Calculated properties

Formula; System; Method; Remark; Result
O_i in a-In-Ga-Zn-O (In:Ga:Zn = 2:1:1); where, in charge state 0, a peroxide bond joins an O with 2.25 and 2.34 Å bonds to In and an O with 2.23, 2.29 and 2.30 Å bonds to In; HISS; "a learned potential made the glass; not checked against measurements, and a related check on crystals missed; one site in one model"; "transition level below conduction band (0/-2) 1.13 eV; transition level above valence band (0/-2) 1.91 eV"
an O vacancy holding one H in amorphous Ga-Zn oxide (Ga:Zn = 2:1); mean over 12 sites with 2 Ga + 1 Zn around the site, Fermi level at the conduction band minimum, against ½O2 and ½H2; DFT-HSE06; "a learned potential made the glass; not checked against measurements"; formation energy (charge +1) 3.68 eV
Sr dissolved interstitially in low-k organosilicate glass (SiCOH) with two CH3 groups for every three Si; charge state +2, averaged over cells; DFT-r2SCAN; the glass is a bond-switching model; "Bader charge of Sr (at the start of migration) 1.74 e; net spin moment (at the start of migration) 0 μB; distance from Sr to its nearest atom (at the start of migration) 2.55 Å; strain energy of the glass (at the start of migration) 1.27 eV"
free-standing (110) slab of tetragonal (P42/nmc) HfO₂ with 8 cation layers; reference cell for hkl: 3.6 × 3.6 × 5.2 Å, adsorbate loading per face: 2 H₂O per 26 Å²; one-shot HSE06 on r2SCAN+rVV10 orbitals and geometries; not checked against measurements; energy of the crystal that it was cut from relative to the bulk monoclinic (P21/c) phase 155.5 meV per cation